Simulation summary

Titanium atoms randomly occupying silicon lattice sites in orthorhombic titanium monosilicide (Pnma) (defect concentration 12% on the Si sublattice, 6.2 per 100 sites overall, FM starting configuration) was studied in PBEsol (remark: relaxed without spin), where its atomic RMSD from ideal lattice sites equals 0.15 Å and its maximum principal strain across cells, referenced to the volume-matched perfect crystal, with an uncertainty of up to 2 percentage points equals 2.9 %.

Within harmonic transition-state theory on RPBE//rev-vdW-DF2, cyclo[CH(CH2CH3)CH2CH2CH2CH2]* → cyclo[C(CH2CH3)CH2CH2CH2CH2]* + H* on Ir(100) (remark: the reactant is unbound in this method, so this means little) is found to have a decadic logarithm of the forward rate coefficient in s⁻¹ at 200 °C of 2.7, a decadic logarithm of the forward rate coefficient in s⁻¹ at 300 °C of 4.4 and a decadic logarithm of the forward rate coefficient in s⁻¹ at 400 °C of 5.7.

V_O-F_O in sapphire (alumina) (N↑ − N↓ equivalent to 1 μB at q = 0 and 0 μB at q = -1) was studied in HISS (remark: this method missed its lab check), where its (0/-) thermodynamic transition level above the valence band edge equals 7.86 eV and its (0/-) thermodynamic transition level below the conduction band edge equals 1.59 eV.

Within HSE06, S_O-B_Si in low quartz (silica) (charge 0, spin 1/2, about C1 symmetry, nucleus: O with 2 Si at 1.61 to 1.62 Å, 2.96 Å from the atom with the most spin) is found to have an a_iso(¹⁷O) of -1.74 MHz, an electron–nuclear dipolar coupling constant T for ¹⁷O (A∥ = A_iso + 2T) of -3.48 MHz, a quadrupolar coupling constant χ of oxygen-17 of -5.17 MHz, an asymmetry of the EFG tensor of 0.20, a net spin within the atom's Voronoi cell of 0.019 electrons and a p-projected spin magnetization within the atom's PAW sphere of 0.015 electrons.

surface-bound atomic nitrogen on ruthenium (10-10) (least tightly bound of 3 adsorbed N per cell (4.3 per nm²), on its energetically most favorable site, with the others kept on the surface) was studied in rev-vdW-DF2, where its N height above the topmost atoms of the clean surface equals 0.95 Å, its minimum N–Ru interatomic distance equals 1.90 Å, its distance d_N–N to the nearest neighbouring N of the overlayer equals 3.54 Å and its Bader effective charge of N equals -0.81 e.

Within LAK on r²SCAN geometries, an O atom (bonded to 3 In and 1 Ga; 3.15 Å from the defect) at interstitial H (charge -1; as H on metal; nearest metals In at 1.7 Å, Ga at 2.4 Å, Ga at 2.9 Å, In at 2.9 Å and In at 3.2 Å) in amorphous In-Ga-Zn-O (In:Ga:Zn = 3:1:1) (remark: such values missed their lab check; a learned potential made the glass; usually not the lowest form at this charge; the sign means little, as η is near 1) is found to have a ¹⁷O quadrupolar coupling constant C_Q of -1.62 MHz.

An O atom (of a hydroxyl; neighbours Zn at 2.00 Å (which has 4 O), Ga at 2.14 Å (5 O), In at 2.46 Å (6 O); H at 0.970 Å; 0.97 Å from the defect) at interstitial H (charge -1; as a hydroxyl; nearest metals Zn at 2.7 Å, Ga at 2.7 Å, Ga at 2.9 Å, In at 2.9 Å and Ga at 3.2 Å) in amorphous In-Ga-Zn oxide (In:Ga:Zn = 1:3:2) was studied in HSE06 ΔSCF on r²SCAN geometries (remark: a learned potential made the glass; metals trap two of the electrons, and in HSE06 such forms are almost never as stable as charge +1; without the cell's charged background, about 0.2 eV higher per unit of positive charge), where its O 1s chemical shift in binding energy, referenced to the average of all O sites in the defect-free film equals 0.90 eV.

The reaction Al-O + NH3 → Al-NH2 + H-O of one molecule with one Al-O bond in glassy LaAlO3 (one reaction site chosen for a low transition state: 1.78 Å bond, attacked Al 4-fold coordinated by O, leaving O linked to 2 Al and 2 La, making angles of 99°, 109° and 136° with the bond) was studied in transition-state theory on r²SCAN+rVV10 (remark: not checked against measurements; a learned potential made the glass; other bonds change too; the search is unsure in glasses with a metal; no tunnelling or back reaction), where its decadic logarithm of the rate coefficient in s⁻¹ for a molecule in the site neighbouring the bond at 400 °C equals 11.6 and its decadic logarithm of the rate coefficient in s⁻¹ for a molecule in the site neighbouring the bond at 900 °C equals 12.2.

Within HSE06, the Cd_Zr defect in baddeleyite (zirconia) (charge -1, spin 1/2, about C1 symmetry, nucleus: O with 2 Zr at 2.10 to 2.15 Å, 1 O at 2.39 Å and 1 Cd at 2.48 Å, with the most spin) (remark: this charge is never the stable one) is found to have an a_iso(¹⁷O) of -43.1 MHz, an electron–nuclear dipolar coupling constant T for ¹⁷O (A∥ = A_iso + 2T) of -111 MHz, a quadrupolar coupling constant χ of oxygen-17 of -13.2 MHz, an asymmetry of the EFG tensor of 0.28, a net spin within the atom's Voronoi cell of 0.724 electrons and an integrated s spin density inside the atomic PAW sphere of 0.011 electrons.

A Zn atom (bonded to 4 O; 3.93 Å from the defect) at an O vacancy holding one H (charge +1; as H on metal; the missing O was bonded to 2 In and 2 Zn; nearest metals Zn at 2.0 Å, In at 2.1 Å, Zn at 2.1 Å, In at 2.5 Å and Zn at 2.9 Å) in amorphous InZnO_x (In/Zn = 1/2) was studied in LAK on r²SCAN geometries (remark: such values missed their lab check; a learned potential made the glass), where its electric quadrupole interaction constant C_Q(⁶⁷Zn) equals 31.8 MHz.

The N_i defect in stibnite antimony trisulfide (Pnma) was studied in HSE06 (remark: a lower state may be missing; an unsure finite-size correction; a charge may not be stable; this method missed its lab check), where its (5+/4+) thermodynamic transition level above the valence band edge equals 0.31 eV and its (5+/4+) thermodynamic transition level below the conduction band edge equals 1.53 eV.

Within RPBE//rev-vdW-DF2, SiH3Cl adsorbed on Si-terminated CoSi2(111) precovered with 2.7 Me-amd per nm² (1.49 nm² cell, Me-amd: N,N'-dimethylacetamidinate) (remark: the same calculation in rev-vdW-DF2 missed its lab check on clean surfaces; the layer has a lower arrangement that the search missed; the clean surface's cell may differ in width) is found to have an adsorption energy relative to that on the clean surface (positive = destabilized) of 0.28 eV.

Within HSE06, the V_Si defect in tetragonal zirconium silicate (I4_1/amd) (N↑ − N↓ equivalent to 1 μB at q = -3 and 0 μB at q = -4) (remark: one charge is never the lowest (negative U)) is found to have a (3-/4-) thermodynamic transition level above the valence band edge of 2.78 eV and a (3-/4-) thermodynamic transition level below the conduction band edge of 3.68 eV.

Within ωB97X-D3(BJ), the protolytic ligand exchange Nb(N(CH3)2)5 + N2H4 → Nb(N(CH3)2)4(NH2NH) + HN(CH3)2 in the gas phase is found to have a d(Nb-N) for the reacting bond of reactant 1 of 2.03 Å, a Mayer bond order of the reacting Nb-N bond in the first reactant of 0.93, a q_Hirshfeld(Nb) in the first reactant of 0.85 e, a bond distance d(H–N) (reactant 2, reacting bond) of 1.02 Å and a H–N Mayer bond order in the second reactant (reacting bond) of 0.99.

An H atom (neighbours Ga at 1.56 Å (which has 4 O); nearest O at 2.42 and 2.55 Å) at interstitial H (charge -1; as H on metal; nearest metals Ga at 1.6 Å, In at 2.5 Å, Ga at 2.7 Å, Ga at 2.8 Å and In at 3.5 Å) in amorphous InGaO_x (In/Ga = 1/2) was studied in HSE06 on r²SCAN geometries (remark: such values missed their lab check, which had only other elements; a learned potential made the glass; usually not the lowest form at this charge; includes a lasting rearrangement of the glass), where its quadrupolar coupling C_Q(²H) equals 0.083 MHz and its asymmetry η_Q of the quadrupole coupling tensor equals 0.07.

Within r²SCAN+rVV10, the reaction SiF4(g) → SiF3* + F* (dissociative adsorption; SiF3 goes to the Si rest atom and F to the Si adatom) at an adatom and the nearest rest atom (bare Si and bare Si) on clean Si(111)-2×2 with adatoms (1.54 nm² cell) is found to have a length of the new Si-Si bond in the product of 2.32 Å and a newly formed F–Si bond distance in the final state of 1.60 Å.

Al(C2H5)Br2 adsorbed on Al-terminated D023-ZrAl3(110) was studied in detailed balance with unit sticking on RPBE//rev-vdW-DF2 (remark: the same calculation in rev-vdW-DF2 missed its lab check on binding energies), where its log10 of the desorption rate constant in s⁻¹ at 200 °C equals 6.8, its log10 of the desorption rate constant in s⁻¹ at 300 °C equals 8.6 and its log10 of the desorption rate constant in s⁻¹ at 400 °C equals 9.9.

Within r2SCAN, V_O+F near the SiO2/Si0.5Ge0.5(001) interface, with the Si0.5Ge0.5 strained to Si (within Si0.5Ge0.5, 0.3 Å from interface no. 1) (remark: one site in one model; the same calculation in HSE06 missed its lab check) is found to have a (+1/-1) charge transition level above the VBM of Si0.5Ge0.5 of 0.18 eV.

Within one-shot HSE06 on r²SCAN+rVV10 orbitals and geometries, a freestanding (111)-oriented ZrO2 thin film 6 cation layers thick, cut from the ferroelectric orthorhombic Pca2_1 phase (polar axis c, with 1 × (OH⁻ added on the positive face and H⁺ added on the negative face), doped with 1 La for Zr and 1 interstitial H per 46 Å² cell, dopants in the outermost cation layer at the polarization's positive face) (remark: not checked against measurements) is found to have a solution energy E_sol referenced to h-La2O3, H2O and m-ZrO2 of -2.134 eV per La.

Solute Be atoms in cubic tantalum carbide (Fm-3m) (chemical potentials bounded by the elemental phases or spontaneous vacancy formation, competing compounds not considered) was studied in RPBE on r²SCAN geometries (remark: not checked against measurements), where its Q_int (equilibrium, Ta-rich, from the most stable site) equals 4.32 eV and its Q_int (equilibrium, C-rich, from the most stable site) equals 4.33 eV.

the reaction AlH(CH3)2I* + Cu* → Al(CH3)2I* + CuH* on Al/Cu-terminated η2-CuAl(001) (axes b < c < a) was studied in harmonic transition-state theory on r²SCAN+rVV10//rev-vdW-DF2 (remark: the same calculation in rev-vdW-DF2 missed its lab check on barriers; the saddle is only one stage's, and another may be higher; the barrier may be too low, as DFT didn't follow the whole path; DFT didn't follow the whole path), where its log10(k_f/s⁻¹) at 200 °C, per site at unit coverages equals 12.8, its log10(k_f/s⁻¹) at 300 °C, per site at unit coverages equals 12.7, its log10(k_f/s⁻¹) at 400 °C, per site at unit coverages equals 12.6 and its log10 of the backward rate constant in site⁻¹ s⁻¹ at 300 °C and unit coverages equals 6.7.

Within TASK, an N dangling bond (backed by three Ga) near the interface of Si3N4 on the polar faces of GaN (1.1 Å from the Si3N4/N-face GaN(000-1) interface (interface 2), on the GaN side) (remark: one site in one model; the same calculation in HSE06 failed its lab check on Si and SiC) is found to have a (0/-1) charge transition level above the VBM of GaN of 0.88 eV.

Within LAK ΔSCF on r²SCAN geometries, an In atom (neighbours O at 2.08, 2.18, 2.19, 2.21 and 2.27 Å; H at 1.91 Å; nearest metal Ga at 3.11 Å; 1.91 Å from the defect) at an O vacancy holding two H (charge 0; as two H on metals; the missing O was bonded to 4 In; nearest metals In at 2.2 Å, In at 2.2 Å, In at 2.3 Å, In at 2.4 Å and Ga at 3.7 Å) in amorphous InGaO_x (In/Ga = 2/1) (remark: not checked against measurements; a learned potential made the glass) is found to have an In 3d chemical shift in binding energy, referenced to the average of all In sites in the defect-free film of -0.17 eV.

Within LC-ωPBE, a Si dangling bond (backed by two O and one Si) near the interface of SiO2 on Si(111) (1.4 Å into the amorphous SiO2 from interface 1, total charge 0, reaction: Si• + HCl → Si-Cl + H) (remark: one path at one site in one model; the released atom ends up bonded, not free; an end point may not be fully relaxed; not checked against measurements) is found to have a ΔE_FS vs. DB⁰ + HCl(g) of -0.77 eV.